First-principles data

| Compound | Functional | Remark | log10 of the forward rate constant in s⁻¹ at 200 °C | log10 of the forward rate constant in s⁻¹ at 300 °C | log10 of the forward rate constant in s⁻¹ at 400 °C | log10 of the reverse rate constant in s⁻¹ at 300 °C, per site at unit coverages | log10 γ at 300 °C, γ = reaction probability per gas-surface collision |
|---|---|---|---|---|---|---|---|
| Si2Cl6(ads) → SiCl2SiCl3(ads) + Cl(ads) on Si-terminated NiSi2(111) | harmonic transition-state theory on optB88-vdW//rev-vdW-DF2 | the same calculation in rev-vdW-DF2 missed its lab check on barriers | 5.6 | 6.7 | 7.6 | -2.8 | -5.0 |